Relaxed structures from a DFT study of Cr on Si's site at the Si core of the Lomer edge dislocation in SiC (F-43m)

They can include metastable forms and reference structures, such as a clean host or a free molecule. Learned potentials proposed many of the starting structures, and made any amorphous part.

The defect in the dipole's cell (C280CrSi279, net moment 2 μB), relaxed in r2SCAN:
560
Lattice="15.3561 -15.482 -1.5404 15.3562 15.482 1.5401 0 0 12.3218" pbc="T T T"
Si 15.315 -13.821 0
C 13.917 -12.654 0
C 16.969 -12.725 0
Si 15.748 -9.397 0
Si 18.828 -9.442 0
Si 12.738 -9.321 0
Si 9.729 -9.207 0
C 20.432 -8.352 0
C 14.277 -8.265 0
C 17.314 -8.304 0
C 8.187 -8.194 -0.001
C 11.271 -8.208 0
Si 6.643 -5.164 0.008
Si 9.732 -5.164 0.008
Si 12.736 -5.073 0.002
Si 15.732 -4.989 0
Si 18.82 -4.948 0
Si 21.966 -4.879 0
Si 25.121 -4.879 0
C 5.176 -4.058 0.004
C 11.199 -4.059 0.004
C 14.165 -3.907 0.001
C 17.214 -3.86 0
C 20.339 -3.79 0
C 26.748 -3.791 0
C 23.544 -3.692 0
Si 7.044 -1.035 0.014
Si 9.331 -1.036 0.015
Si 4.18 -0.678 0
Si 12.195 -0.678 0
Si 1.127 -0.584 0
Si 15.248 -0.584 0
Si 18.354 -0.516 0
Si 28.734 -0.516 0
Si 21.55 -0.365 0
Si 25.538 -0.365 0
C 8.187 -4.208 0.079
C 15.068 -14.907 1.54
Si 14.074 -11.565 1.54
Si 17.123 -11.632 1.54
C 18.759 -10.559 1.54
C 15.665 -10.49 1.54
C 12.678 -10.376 1.54
Si 8.187 -7.185 1.542
Si 11.276 -7.192 1.543
Si 14.288 -7.197 1.541
Si 17.325 -7.193 1.54
Si 20.435 -7.203 1.54
Si 23.544 -7.207 1.54
C 6.635 -6.186 1.547
C 9.739 -6.186 1.547
C 12.778 -6.12 1.541
C 15.788 -6.083 1.54
C 18.867 -6.074 1.54
C 21.988 -6.035 1.54
Si 5.252 -3.015 1.543
Si 11.123 -3.016 1.544
Si 14.04 -2.822 1.541
Si 17.095 -2.759 1.54
Si 20.255 -2.666 1.54
Si 26.832 -2.666 1.54
Si 23.544 -2.537 1.54
C 6.77 -2.044 1.55
C 3.93 -1.758 1.541
C 12.444 -1.758 1.541
C 15.463 -1.671 1.54
C 18.558 -1.612 1.54
C 28.529 -1.612 1.54
C 21.771 -1.48 1.54
C 25.317 -1.48 1.54
Si 6.236 1.44 1.543
Si 10.139 1.44 1.543
Si 3.049 1.598 1.54
Si 13.326 1.598 1.54
Si 16.416 1.661 1.54
Si 19.438 1.757 1.54
Si 27.649 1.757 1.54
Si 22.255 2.085 1.54
Si 24.833 2.084 1.54
C 8.187 2.413 1.542
C 4.78 2.658 1.541
C 11.595 2.658 1.541
C 14.762 2.757 1.54
C 17.814 2.828 1.54
C 20.701 3.047 1.54
C 26.387 3.047 1.54
C 23.544 3.321 1.54
Si 6.622 5.947 1.54
Si 9.753 5.947 1.54
Si 12.903 6.04 1.54
Si 15.983 6.084 1.54
Si 18.993 6.161 1.54
Si 22.002 6.275 1.54
C 8.187 7.112 1.54
C 11.299 7.13 1.54
C 14.417 7.177 1.54
C 17.454 7.217 1.54
C 20.46 7.274 1.54
Si 18.995 10.409 1.542
Si 12.911 10.534 1.54
Si 15.999 10.493 1.541
C 14.517 11.622 1.54
C 17.566 11.575 1.541
Si 8.187 -3.168 1.568
C 9.605 -2.045 1.55
Si 15.314 -13.821 3.08
C 13.917 -12.654 3.08
C 16.969 -12.725 3.08
Si 15.748 -9.398 3.081
Si 18.828 -9.441 3.081
Si 12.739 -9.323 3.081
Si 9.729 -9.21 3.081
C 20.432 -8.352 3.081
C 14.277 -8.266 3.081
C 17.314 -8.304 3.081
C 8.187 -8.198 3.081
C 11.273 -8.212 3.082
Si 6.649 -5.164 3.083
Si 9.726 -5.164 3.083
Si 12.734 -5.073 3.081
Si 15.731 -4.989 3.081
Si 18.82 -4.948 3.081
Si 21.966 -4.879 3.081
Si 25.121 -4.879 3.081
C 8.187 -4.179 3.095
C 5.179 -4.06 3.082
C 11.196 -4.06 3.082
C 14.163 -3.907 3.081
C 17.214 -3.86 3.081
C 20.339 -3.79 3.081
C 26.749 -3.791 3.081
C 23.544 -3.692 3.081
Si 7.037 -1.033 3.085
Si 9.338 -1.034 3.086
Si 4.178 -0.676 3.081
Si 12.197 -0.676 3.081
Si 1.126 -0.583 3.081
Si 15.249 -0.583 3.081
Si 18.354 -0.516 3.081
Si 28.733 -0.516 3.08
Si 21.55 -0.365 3.08
Si 25.538 -0.365 3.08
C 5.896 0.382 3.082
C 10.478 0.382 3.082
C 2.799 0.515 3.081
C 13.575 0.515 3.081
C 16.663 0.575 3.08
C 19.76 0.672 3.08
C 27.327 0.672 3.08
C 22.725 1.067 3.08
C 24.362 1.067 3.08
Si 8.187 3.58 3.081
Si 4.907 3.764 3.081
Si 11.468 3.763 3.081
Si 14.607 3.85 3.081
Si 17.657 3.916 3.08
Si 20.609 4.099 3.08
Si 26.479 4.099 3.08
Si 23.544 4.287 3.08
C 6.596 4.785 3.081
C 9.779 4.785 3.081
C 12.971 4.922 3.081
C 16.066 4.992 3.08
C 19.053 5.106 3.08
C 22.013 5.268 3.08
C 25.074 5.269 3.08
Si 11.296 8.279 3.081
Si 14.406 8.289 3.081
Si 17.443 8.285 3.081
Si 20.455 8.29 3.083
C 9.743 9.447 3.081
C 12.864 9.407 3.081
C 15.943 9.399 3.081
C 18.953 9.362 3.081
Si 14.636 12.723 3.081
Si 17.691 12.66 3.081
C 16.268 13.811 3.081
C 15.068 -14.907 4.621
Si 14.075 -11.566 4.621
Si 17.124 -11.632 4.621
C 18.76 -10.559 4.621
C 15.665 -10.49 4.621
C 12.679 -10.378 4.621
Si 8.187 -7.187 4.621
Si 11.274 -7.191 4.621
Si 14.287 -7.197 4.621
Si 17.325 -7.193 4.621
Si 20.435 -7.203 4.621
Si 23.544 -7.207 4.621
C 6.639 -6.181 4.621
C 9.735 -6.182 4.621
C 12.778 -6.12 4.621
C 15.787 -6.082 4.621
C 18.867 -6.074 4.621
C 21.988 -6.035 4.621
Si 8.187 -3.171 4.621
Si 5.252 -3.016 4.621
Si 11.123 -3.016 4.621
Si 14.039 -2.822 4.621
Si 17.095 -2.759 4.621
Si 20.255 -2.666 4.621
Si 26.832 -2.666 4.621
Si 23.544 -2.537 4.621
C 6.771 -2.045 4.621
C 9.604 -2.046 4.621
C 3.93 -1.758 4.621
C 12.444 -1.758 4.621
C 15.463 -1.671 4.621
C 18.558 -1.612 4.621
C 28.529 -1.612 4.621
C 21.771 -1.48 4.621
C 25.317 -1.48 4.621
Si 6.233 1.44 4.621
Si 10.141 1.44 4.621
Si 3.048 1.599 4.621
Si 13.327 1.598 4.621
Si 16.417 1.661 4.621
Si 19.438 1.757 4.621
Si 27.649 1.757 4.62
Si 22.255 2.085 4.621
Si 24.833 2.084 4.621
C 8.187 2.413 4.621
C 4.779 2.659 4.621
C 11.596 2.658 4.621
C 14.762 2.757 4.621
C 17.814 2.828 4.62
C 20.701 3.047 4.62
C 26.387 3.047 4.62
C 23.544 3.321 4.62
Si 6.622 5.947 4.621
Si 9.753 5.947 4.621
Si 12.903 6.04 4.621
Si 15.983 6.084 4.621
Si 18.992 6.159 4.621
Si 22.002 6.272 4.621
C 8.187 7.112 4.621
C 11.299 7.13 4.621
C 14.417 7.178 4.621
C 17.454 7.216 4.621
C 20.458 7.269 4.622
Si 18.997 10.409 4.621
Si 12.911 10.534 4.621
Si 16 10.493 4.621
C 14.517 11.622 4.621
C 17.568 11.575 4.621
C 8.187 -4.179 6.147
Si 15.315 -13.821 6.161
C 13.917 -12.654 6.161
C 16.969 -12.725 6.161
Si 15.748 -9.398 6.161
Si 18.828 -9.442 6.161
Si 12.739 -9.323 6.16
Si 9.729 -9.21 6.161
C 20.432 -8.352 6.161
C 14.277 -8.266 6.161
C 17.314 -8.304 6.161
C 8.187 -8.198 6.161
C 11.273 -8.213 6.16
Si 6.649 -5.164 6.158
Si 9.726 -5.164 6.159
Si 12.734 -5.073 6.161
Si 15.731 -4.989 6.161
Si 18.82 -4.948 6.161
Si 21.966 -4.879 6.161
Si 25.121 -4.879 6.161
C 5.179 -4.06 6.16
C 11.196 -4.06 6.16
C 14.163 -3.907 6.161
C 17.214 -3.86 6.161
C 20.339 -3.79 6.161
C 26.749 -3.791 6.161
C 23.544 -3.692 6.161
Si 7.037 -1.033 6.156
Si 9.338 -1.034 6.157
Si 4.178 -0.676 6.161
Si 12.197 -0.676 6.161
Si 1.126 -0.583 6.161
Si 15.249 -0.583 6.161
Si 18.354 -0.516 6.161
Si 28.733 -0.516 6.161
Si 21.55 -0.365 6.161
Si 25.538 -0.365 6.161
C 5.896 0.382 6.16
C 10.478 0.382 6.16
C 2.799 0.515 6.161
C 13.575 0.515 6.161
C 16.663 0.575 6.161
C 19.76 0.672 6.161
C 27.327 0.672 6.161
C 22.725 1.068 6.161
C 24.362 1.067 6.161
Si 8.187 3.58 6.161
Si 4.907 3.764 6.161
Si 11.468 3.763 6.161
Si 14.607 3.85 6.161
Si 17.656 3.915 6.161
Si 20.608 4.098 6.161
Si 26.479 4.098 6.161
Si 23.544 4.286 6.161
C 6.596 4.785 6.161
C 9.779 4.785 6.161
C 12.971 4.922 6.161
C 16.066 4.991 6.161
C 19.052 5.104 6.161
C 22.013 5.267 6.161
C 25.074 5.267 6.161
Si 11.296 8.279 6.161
Si 14.406 8.289 6.161
Si 17.444 8.285 6.161
Si 20.457 8.291 6.161
C 9.743 9.447 6.161
C 12.864 9.407 6.161
C 15.944 9.399 6.161
C 18.953 9.362 6.161
Si 14.636 12.723 6.161
Si 17.691 12.66 6.161
C 16.268 13.811 6.161
C 15.068 -14.907 7.701
Si 14.074 -11.565 7.702
Si 17.124 -11.632 7.701
C 18.76 -10.56 7.701
C 15.665 -10.49 7.701
C 12.678 -10.376 7.702
Si 8.187 -7.185 7.7
Si 11.276 -7.192 7.699
Si 14.288 -7.197 7.701
Si 17.325 -7.193 7.701
Si 20.435 -7.203 7.701
Si 23.544 -7.207 7.701
C 6.635 -6.186 7.695
C 9.739 -6.186 7.695
C 12.778 -6.12 7.7
C 15.788 -6.083 7.701
C 18.867 -6.074 7.701
C 21.988 -6.035 7.701
Si 8.187 -3.168 7.674
Si 5.252 -3.015 7.698
Si 11.123 -3.016 7.698
Si 14.04 -2.822 7.701
Si 17.095 -2.759 7.701
Si 20.255 -2.666 7.701
Si 26.832 -2.666 7.701
Si 23.544 -2.537 7.701
C 6.77 -2.044 7.692
C 9.605 -2.044 7.692
C 3.93 -1.758 7.701
C 12.444 -1.758 7.701
C 15.463 -1.671 7.701
C 18.558 -1.612 7.701
C 28.529 -1.612 7.701
C 21.771 -1.48 7.701
C 25.317 -1.48 7.701
Si 6.236 1.44 7.698
Si 10.139 1.44 7.699
Si 3.049 1.598 7.701
Si 13.326 1.598 7.701
Si 16.416 1.661 7.702
Si 19.438 1.757 7.701
Si 27.649 1.757 7.701
Si 22.255 2.085 7.701
Si 24.833 2.084 7.701
C 8.187 2.412 7.7
C 4.78 2.658 7.701
C 11.595 2.658 7.701
C 14.761 2.757 7.702
C 17.814 2.828 7.702
C 20.7 3.047 7.702
C 26.387 3.047 7.702
C 23.544 3.321 7.702
Si 6.622 5.947 7.701
Si 9.753 5.947 7.701
Si 12.903 6.04 7.701
Si 15.983 6.084 7.701
Si 18.992 6.159 7.701
Si 22.002 6.272 7.701
C 8.187 7.112 7.701
C 11.299 7.13 7.701
C 14.417 7.177 7.701
C 17.454 7.216 7.701
C 20.458 7.269 7.7
Si 18.997 10.409 7.701
Si 12.911 10.534 7.701
Si 16 10.493 7.701
C 14.517 11.622 7.701
C 17.568 11.575 7.701
Si 15.315 -13.821 9.242
C 13.917 -12.654 9.242
C 16.97 -12.726 9.242
Si 15.748 -9.397 9.242
Si 18.828 -9.442 9.241
Si 12.738 -9.321 9.242
Si 9.729 -9.207 9.242
C 20.432 -8.352 9.241
C 14.277 -8.265 9.242
C 17.314 -8.304 9.241
C 8.187 -8.194 9.243
C 11.271 -8.208 9.242
Si 6.643 -5.164 9.233
Si 9.732 -5.164 9.234
Si 12.736 -5.073 9.24
Si 15.732 -4.989 9.241
Si 18.82 -4.948 9.241
Si 21.966 -4.879 9.241
Si 25.121 -4.879 9.241
C 8.187 -4.208 9.163
C 5.176 -4.059 9.238
C 11.199 -4.059 9.238
C 14.165 -3.907 9.241
C 17.214 -3.86 9.241
C 20.339 -3.79 9.241
C 26.748 -3.791 9.241
C 23.544 -3.692 9.241
Si 7.044 -1.035 9.227
Si 9.331 -1.035 9.227
Si 4.18 -0.678 9.241
Si 12.195 -0.678 9.241
Si 1.127 -0.584 9.242
Si 15.248 -0.584 9.242
Si 18.354 -0.516 9.242
Si 28.734 -0.516 9.241
Si 21.55 -0.365 9.241
Si 25.538 -0.365 9.241
C 5.898 0.381 9.238
C 10.477 0.381 9.238
C 2.801 0.514 9.242
C 13.574 0.514 9.242
C 16.662 0.575 9.242
C 19.76 0.672 9.242
C 27.327 0.672 9.242
C 22.725 1.067 9.242
C 24.362 1.067 9.242
Si 8.187 3.578 9.242
Si 4.908 3.762 9.242
Si 11.467 3.762 9.242
Si 14.607 3.85 9.242
Si 17.657 3.916 9.242
Si 20.609 4.099 9.242
Si 26.479 4.099 9.242
Si 23.544 4.287 9.242
C 6.596 4.784 9.242
C 9.778 4.784 9.242
C 12.971 4.921 9.242
C 16.066 4.992 9.242
C 19.053 5.106 9.242
C 22.013 5.268 9.242
C 25.074 5.268 9.242
Si 11.296 8.279 9.242
Si 14.406 8.289 9.242
Si 17.443 8.285 9.241
Si 20.455 8.29 9.239
C 9.743 9.447 9.242
C 12.864 9.407 9.242
C 15.943 9.399 9.241
C 18.952 9.362 9.241
Si 14.636 12.723 9.241
Si 17.691 12.66 9.241
C 16.268 13.811 9.241
C 15.068 -14.907 10.782
Si 14.074 -11.565 10.782
Si 17.124 -11.632 10.782
C 18.76 -10.56 10.782
C 15.665 -10.49 10.782
C 12.678 -10.376 10.782
Si 8.187 -7.179 10.782
Si 11.272 -7.186 10.782
Si 14.287 -7.196 10.782
Si 17.325 -7.193 10.782
Si 20.435 -7.203 10.782
Si 23.544 -7.207 10.782
C 6.641 -6.171 10.782
C 9.734 -6.171 10.782
C 12.777 -6.118 10.782
C 15.787 -6.082 10.782
C 18.867 -6.074 10.782
C 21.988 -6.035 10.782
Cr 8.187 -3.212 10.782
Si 5.253 -3.025 10.782
Si 11.122 -3.025 10.782
Si 14.041 -2.824 10.782
Si 17.095 -2.759 10.782
Si 20.256 -2.666 10.782
Si 26.832 -2.666 10.782
Si 23.544 -2.537 10.782
C 6.747 -2.009 10.782
C 9.629 -2.01 10.782
C 3.93 -1.76 10.782
C 12.444 -1.76 10.782
C 15.463 -1.671 10.782
C 18.558 -1.612 10.782
C 28.529 -1.612 10.782
C 21.771 -1.48 10.782
C 25.317 -1.48 10.782
Si 6.236 1.435 10.782
Si 10.138 1.435 10.782
Si 3.049 1.597 10.782
Si 13.326 1.597 10.782
Si 16.416 1.661 10.782
Si 19.438 1.757 10.782
Si 27.649 1.757 10.782
Si 22.255 2.085 10.782
Si 24.833 2.084 10.782
C 8.187 2.41 10.782
C 4.781 2.655 10.782
C 11.594 2.655 10.782
C 14.761 2.756 10.782
C 17.814 2.828 10.782
C 20.7 3.047 10.782
C 26.387 3.047 10.782
C 23.544 3.321 10.782
Si 6.622 5.946 10.782
Si 9.753 5.946 10.782
Si 12.903 6.04 10.782
Si 15.983 6.084 10.782
Si 18.993 6.161 10.782
Si 22.002 6.275 10.782
C 8.187 7.112 10.782
C 11.299 7.13 10.782
C 14.417 7.177 10.782
C 17.454 7.217 10.782
C 20.46 7.274 10.782
Si 18.995 10.409 10.78
Si 12.911 10.534 10.782
Si 15.999 10.493 10.782
C 14.517 11.622 10.782
C 17.566 11.575 10.781
C 5.898 0.381 12.326
C 10.476 0.381 12.326
C 2.801 0.514 12.322
C 13.574 0.514 12.322
C 16.663 0.575 12.322
C 19.76 0.672 12.322
C 27.327 0.672 12.322
C 22.725 1.067 12.322
C 24.362 1.067 12.322
Si 8.187 3.578 12.322
Si 4.908 3.762 12.322
Si 11.467 3.762 12.322
Si 14.607 3.85 12.322
Si 17.657 3.917 12.322
Si 20.609 4.099 12.322
Si 26.478 4.099 12.322
Si 23.544 4.287 12.322
C 6.596 4.784 12.322
C 9.778 4.784 12.322
C 12.971 4.921 12.322
C 16.066 4.992 12.322
C 19.053 5.106 12.322
C 22.013 5.269 12.322
C 25.074 5.269 12.322
Si 11.296 8.279 12.322
Si 14.406 8.289 12.322
Si 17.444 8.286 12.322
Si 20.459 8.296 12.322
C 9.743 9.447 12.322
C 12.864 9.407 12.322
C 15.943 9.399 12.322
C 18.954 9.364 12.322
Si 14.636 12.723 12.322
Si 17.69 12.658 12.322
C 16.268 13.811 12.322
